Cs4UBr7 [C2/m] was studied in r2SCAN+U, where its average volume per atom equals 46.0 Å³ per atom.
La3RuBi [Pm] was studied in r2SCAN+rVV10, where its average volume per atom equals 30.8 Å³ per atom.
Within DFT-r2SCAN, RbPaAs2O6 [R-3] is found to have an average volume per atom of 18.1 Å³ per atom.
KPbCeCl6 [P-31c] was studied in r2SCAN+U, where its average volume per atom equals 34.5 Å³ per atom.
Within DFT-r2SCAN, infinite-layer barium cuprate is found to have an average volume per atom of 15.1 Å³ per atom.
Ba3CeCrS6 [R-3c] was studied in r2SCAN+rVV10, where its average volume per atom equals 26.0 Å³ per atom.
CaSi(PO4)2 [C2/m] was studied in DFT-r2SCAN, where its average volume per atom equals 11.0 Å³ per atom.
CsOsTaO6 [Imma] was studied in DFT-r2SCAN, where its average volume per atom equals 15.3 Å³ per atom.
Within DFT-r2SCAN, Ta4Mo [I4/mmm] is found to have an average volume per atom of 17.5 Å³ per atom.
K4AgAt3 [Cmmm] was studied in r2SCAN+rVV10, where its average volume per atom equals 45.0 Å³ per atom.
Within DFT-r2SCAN, ScV2Fe9 [R-3m] is found to have an average volume per atom of 13.3 Å³ per atom.
Within r2SCAN+rVV10, K6BaCl8 [Fm-3m] is found to have an average volume per atom of 33.1 Å³ per atom.